{"formula": "PtPdSi2", "sg": "Pmc21, orthorhombic", "case": "Ge at the Si position (next to 2 Pd, 4 Pt and 2 Si), dopant: Ge, 25%", "xc": "r²SCAN", "a-axis lattice constant [Å]": 3.562, "lattice constant b [Å]": 6.094, "c lattice constant [Å]": 5.643, "mean dopant–neighbour distance over the 8 closest atoms [Å]": 2.651, "volumetric strain based on volume per atom [%]": 2.410}
{"formula": "Cr6InSi", "sg": "Pm-3, cubic", "xc": "GGA-PBEsol", "near-Fermi-level density of states (DOS, window half-width ≈ 0.4 eV) [states/eV per atom]": 0.730}